At the transition-state theory on ωB97M-V//r2SCAN+rVV10 level, 1,3-dimethylimidazol-2-ylidene adsorbed on amorphous Al2O3 with 7.2×10¹⁴ OH/cm² (1.11 nm² cell, gas at 10 Pa) (remark: not checked against measurements; one patch of a glass that a learned potential made; the slab has a lower form) shows a log10 θeq of the intact molecule at 250 °C, neglecting reactions of 0.0.
According to r2SCAN+rVV10, the reaction Cl* + AlMe2* → AlMe2Cl (ligand's removal by a reducing agent's fragment; following AlMe2Cl → AlMe2* + Cl*; the grafted Al is bonded to three Ir of the surface) on bare Ir(111) surface (1.02 nm² cell) has a ZPE contribution to the activation energy of -0.01 eV and a zero-point correction to ΔE_rxn, to the separated products of -0.05 eV.
According to PBE0-D3(BJ)/SMD//B3LYP-D4, the reaction H2O + Si(OH)3(OSiH3) → SiH3(OH) + Si(OH)4 in aqueous solution (undissociated molecules at 1 mol/L in pure water, no explicit solvent) (remark: checked against only a few measurements) has a Gibbs free energy change for the reaction at 25 °C of 5.0 kJ/mol.
At the binary-encounter-Bethe (BEB) theory on Hartree-Fock orbitals with an ωB97M-V threshold level, gaseous CuS (name: copper monosulfide) (remark: not checked against measurements; Hartree-Fock's electronic state may differ from DFT's) shows a total EI cross section (70 eV) of 7.14 Å², a total EI cross section (100 eV) of 6.96 Å², a total EI cross section (200 eV) of 5.81 Å², a total EI cross section (500 eV) of 3.74 Å² and a total EI cross section (1000 eV) of 2.40 Å².
At the DFT (LDA) level, wurtzite Ga0.75Sc0.25N alloyed with Gd at 4.17% of the cation sites (stress-free, one quasi-random Ga34Sc12Gd2N48 cell, single domain) (remark: the same calculation in r2SCAN+rVV10 missed its lab check) shows a piezoelectric charge constant d33 of 12.1 pm/V, a piezoelectric charge constant d31 of -4.8 pm/V, a piezoelectric charge constant d15 of -4.1 pm/V and an effective d33,f of a film clamped by its substrate, along c of 7.19 pm/V.
According to ωB97M-V//ωB97X-D3(BJ), gaseous GaMe3(C2H4) (name: (ethylene)trimethylgallium) has a positive-ion energy change on relaxing from the neutral's geometry of -1.03 eV.
At the DFT-PBEsol level, rutile TiO2 with 1 Be for Ti and 2 Sb for Ti in 8 formula units (lowest arrangement found, stress-free, space group P1, the ideal rutile cell's axes a ≤ b) (remark: not checked against measurements; the rutile cell is partly reconstructed) shows a length of lattice vector a of 4.611 Å, a b-axis lattice constant of 4.720 Å, a cell parameter along the c axis of 2.957 Å, a cell volume per formula unit of 32.18 Å³ and a maximum deviation of the cell angles from 90° of 0.4 deg.
According to ωB97M-V/SMD//B3LYP-D4 with no outer waters, [TiO(C2H6O7P2)(H2O)3]⁰(aq) (distorted octahedral, singlet, ligand bound by 2 phosphoryl O, protonated at alcohol O and phosphoryl O ×2; ligand, in any protonation state: 1-hydroxyethane-1,1-diphosphonate) has an IAO-derived charge on the titanium atom of 1.39 e, an intrinsic atomic orbital charge on the 1-hydroxyethane-1,1-diphosphonate ligand of -1.24 e, an O(oxo) IAO charge of -0.63 e, a mean IAO partial charge on the H₂O ligands of 0.16 e and a partial charge on the most positive H atom from intrinsic atomic orbital analysis of 0.450 e.
According to LAK on r2SCAN geometries, an O atom (neighbours In at 2.11 Å (which has 6 O), In at 2.16 Å (6 O), In at 2.30 Å (5 O), In at 2.64 Å (6 O); 2.58 Å from the defect) at interstitial H (charge -1; as H on metal; nearest metals In at 1.8 Å, In at 2.2 Å, In at 2.5 Å, In at 3.0 Å and In at 3.1 Å) in a-In-Ga-O (cation ratio In:Ga = 3:1) (remark: such values missed their lab check; a learned potential made the glass; usually not the lowest form at this charge) has a ¹⁷O C_Q of -2.16 MHz and a quadrupole asymmetry parameter η of 0.54.
At the LC-ωPBE-D3(BJ)/SMD//B3LYP-D4 level, Si–C bond cleavage in the SiC or SiCO cluster model Si(OH)3-CH2SiH3 by F⁻ in aqueous solution (6 further explicit waters, etchant at 1 mol/L, associative path) (remark: this method missed its lab check) shows a ΔG‡ at 25 °C (maximum rise in G from the reactants or any prior minimum) of 145.8 kJ/mol and a log10 of the pseudo-first-order Eyring rate constant per bond in s⁻¹ at 25 °C and 1 mol/L etchant of -12.8.
According to optB88-vdW//rev-vdW-DF2, Rh(111) bearing a Cp adlayer (1.57 nm² cell) (remark: not checked against measurements; a forced packing, past saturation) has a mean formation energy per adsorbate at 3.8 per nm², against CH4(g) and H2(g) of 4.83 eV.
According to r2SCAN+rVV10, CH2 adsorbed on hydroxylated monoclinic ZrO2(-111) with 4.5 × 10¹⁴ bridging OH per cm² (coverage 0.75 per nm², intact) has a shortest C(adsorbate)-Zr(surface) bond length of 2.34 Å, a shortest C(adsorbate)-O(surface) bond length of 1.52 Å and a largest change in carbon-hydrogen bond length on adsorption of 0.016 Å.
According to r2SCAN+rVV10, an unsupported (001) nanosheet comprising 2 cationic layers of orthorhombic Pca21-Hf0.5Zr0.5O2 (polar axis c, Hf and Zr in alternate planes, with 1 × (OH⁻ added on the positive face and H⁺ added on the negative face) per 26 Å² cell) (remark: not checked against measurements; it may have no barrier to the lower form; only metastable) has a surface energy σ (mean of both faces, relative to the crystal and free H2O at 0 K) of 1.3 J/m2, an E_form from bulk monoclinic P21/c and free molecular H2O at 0 K of 1149.0 meV per cation and an excess energy over the most stable geometry identified for the same slab of 10 meV per cation.
At the PBEsol at r2SCAN's lattice level, the Co-C pair (Co_i–C_Si) in Si (silicon) (charge 0, C2v symmetry, local vibrational mode: the highest of 3 found about its light atoms) (remark: further local modes may be missing) shows a harmonic wavenumber for a supercell of 64 lattice sites with single-k-point sampling of 642 cm⁻¹.
According to HSE06 ΔSCF on r2SCAN geometries, a Ga atom (neighbours O at 1.87, 1.90 and 2.00 Å; H at 1.58 Å; nearest metal In at 3.05 Å; 1.58 Å from the defect) at an O vacancy holding one H (charge +1; as H on metal; the missing O was bonded to 1 In and 2 Ga; nearest metals Ga at 1.8 Å, In at 2.3 Å, Ga at 2.7 Å, In at 3.6 Å and In at 3.6 Å) in amorphous In-Ga-Zn-O (In:Ga:Zn = 4:1:1) (remark: not checked against measurements; a learned potential made the glass; without the cell's charged background, about 0.2 eV higher per unit of positive charge) has a Ga 2p XPS binding energy shift vs. the mean over Ga atoms in the defect-free film of 0.00 eV.
At the DFT-HSE06 level, C on N's site in h-BN (P63/mmc) (remark: the host's gap may be too narrow; not checked against measurements) shows an acceptor ionization energy (0/-) of 2.48 eV and a (0/-) thermodynamic transition level below the conduction band edge of 3.03 eV.
At the scalar-relativistic r2SCAN level, an isolated neutral Be–Mn atom pair (lowest electronic state found, spin-unrestricted) shows a Nα − Nβ at R = 0.35 Å of 1, a Nα − Nβ at R = 0.4 Å of 1, a Nα − Nβ at R = 0.45 Å of 1, a Nα − Nβ at R = 0.5 Å of 1, a Nα − Nβ at R = 0.6 Å of 1 and a Nα − Nβ at R = 0.7 Å of 1.
According to rev-vdW-DF2 on r2SCAN+rVV10 geometries, one W atom on defect-free freestanding single-layer 1H-WSe2 (remark: not checked against measurements; assumes that the spin changes freely; a lower state that displaces an atom of the sheet isn't counted) has an energy barrier for passing through the monolayer from its lowest-energy site of 1.76 eV.
According to ωB97M-V//PBE0-D3(BJ), the gas-phase reaction Be(NEt2)2 → Be(NEt2) + NEt2 (remark: not checked against measurements) has a reaction enthalpy for bond cleavage at 298 K of 443.5 kJ/mol, a free energy change ΔG for the reaction at 298 K, 1 bar of 390 kJ/mol, a free energy change ΔG for the reaction at 500 K, 1 bar of 351 kJ/mol and a free energy change ΔG for the reaction at 700 K, 1 bar of 312 kJ/mol.
According to r2SCAN+rVV10, planar-constrained hexagonal h-AlN with 16.7% of the cations replaced by Li and 16.7% by V (stress-free, one quasi-random Al32Li8V8N48 cell) (remark: not checked against measurements; a structure wasn't relaxed in its final electronic state; a structure has almost no gap, so the k-mesh may be too coarse; an electronic state is unsure; sensitive to the k-mesh or electronic state) has an E − Ewz of 26.3 meV per formula unit.
According to DFT (LDA), GaN in the NaCl (B1) structure containing 4.17% indium on the metal sites (stress-free, one quasi-random Ga46In2N48 cell) (remark: not checked against measurements) has a unit-cell dimension a of 4.203 Å.
According to DFT-HSE06, B-site Cr in cubic boron phosphide (neutral, 3 unpaired electrons) (remark: rough, as its electronic state depends on the k-points; rough, as an atom is too loosely held to be harmonic) has a k_stretch(Cr–P) for the 4 nearest P atoms of 14.7 eV/Å².
At the rev-vdW-DF2 with HSE06 band edges level, Sb on Te's site in trigonal Te (P3121) (with the pure elements as reservoirs) (remark: an unsure finite-size correction; not checked against measurements) shows a defect formation enthalpy with the Fermi energy at midgap of 0.15 eV and a most stable charge state with the Fermi level at midgap of -1 e.
At the ωB97X-D3(BJ) level, gaseous SiF3⁺ (singlet, cation of: silicon trifluoride) shows a central atom–ligand distance d(Si–F) of 1.522 Å and a F-Si-F bond angle of 120 deg.
At the HSE06 on r2SCAN geometries level, an O atom (bonded to 3 In and 1 Zn; 3.34 Å from the defect) at an O vacancy (charge +2; the missing O was bonded to 1 In and 2 Ga; nearest metals Ga at 2.2 Å, In at 2.3 Å, Ga at 2.4 Å, Ga at 3.4 Å and Zn at 3.5 Å) in amorphous In-Ga-Zn-O (In:Ga:Zn = 2:3:1) (remark: such values missed their lab check; a learned potential made the glass) shows a ¹⁷O C_Q of 1.62 MHz.
According to DFT-HSE06, V_Ga close to the coherent Al0.5Ga0.5N/GaN(0001) heterointerface, Al0.5Ga0.5N strained to GaN (6.0 Å into the Al0.5Ga0.5N from interface 2, the N face, (000-1), of GaN against Al0.5Ga0.5N, at a site bonded to 4 N, Fermi level at the VBM of GaN, against α-Ga) (remark: one site in one model; the defect moves or rebonds away from this site; a hybrid's energy for a metal is a doubtful reference; not checked against measurements) has an E_form(q = +3) of 6.35 eV and an E_form(q = +2) of 7.19 eV.
According to r2SCAN+rVV10 with PBEsol's Born charges and ε∞, a (111) superlattice of perovskite SrTiO3 and CaHfO3 (3 and 1 cation planes in turn, stress-free, space group R3, pseudocubic axes a ≤ b ≤ c, single domain at 0 K and fixed strain) (remark: this method missed its lab check; the cell is polar, so this may be a frozen ferroelectric's response; omits the quantum motion that keeps real SrTiO3 non-polar) has an out-of-plane εr between E = ±1 MV/cm of 72.3, a polarization induced by 1 MV/cm (normal to the layers, in the stiffer sense) of 5.35 μC/cm², an energy density stored at 1 MV/cm (normal to the layers, in the stiffer sense) of 2.58 J/cm³, a polarization induced by 1 MV/cm (normal to the layers, in the softer sense) of 7.28 μC/cm² and an energy density stored at 1 MV/cm (normal to the layers, in the softer sense) of 3.87 J/cm³.
At the rev-vdW-DF2 with HSE06 band edges level, Y on Cd's site in wurtzite CdSe (P63mc) (with the pure elements as reservoirs) (remark: not checked against measurements) shows a defect formation enthalpy with the Fermi energy at midgap of -2.74 eV and a most stable charge state with the Fermi level at midgap of 1 e.
At the r2SCAN+rVV10 level, Zn0.67Mg0.33O (wurtzite), Al content 4.17% of cation sites, compensating cation vacancies 2.08% of cation sites (stress-free, one quasi-random Zn29Mg16Al2O48 cell, single domain) (remark: this method missed its lab check) shows a piezoelectric charge constant d33 of 16.5 pm/V, a piezoelectric charge constant d31 of -7.4 pm/V, a piezoelectric charge constant d15 of -11.1 pm/V and an effective d33,f of a film clamped by its substrate, along c of 8.19 pm/V.
At the HSE06 on r2SCAN geometries level, an O atom (neighbours Zn at 1.96 Å (which has 4 O), Zn at 2.09 Å (4 O), In at 2.20 Å (6 O), In at 2.40 Å (6 O); H at 2.23 Å; 2.23 Å from the defect) at interstitial H (charge 0; as H on metal; nearest metals Zn at 1.7 Å, Zn at 1.9 Å, Zn at 2.5 Å, Zn at 3.1 Å and Zn at 3.1 Å) in amorphous In-Zn oxide (In:Zn = 1:1) (remark: a learned potential made the glass; the structure isn't a minimum in HSE06; this form is never the stable one in HSE06) shows a l = 0 component of the spin population in the atom's PAW augmentation sphere of 0.007 electrons and a p-orbital spin population in the atom's PAW sphere of 0.117 electrons.
At the r2SCAN+rVV10//rev-vdW-DF2 level, CoCp(CO)2 adsorbed on Si-terminated CoSi2(111) precovered with 16.1 Si per nm² (1.49 nm² cell) (remark: the same calculation in rev-vdW-DF2 missed its lab check on clean surfaces) shows an adsorption energy (negative values indicate binding) of -1.11 eV and an adsorption energy difference from the bare surface (positive if weaker) of 0.52 eV.
According to DD-RSH-CAM, Ga-site Pb in GaAs (gallium(III) arsenide) (remark: a charge may not be stable; this method missed its lab check) has a q_min (lowest stable charge state) of -1 e.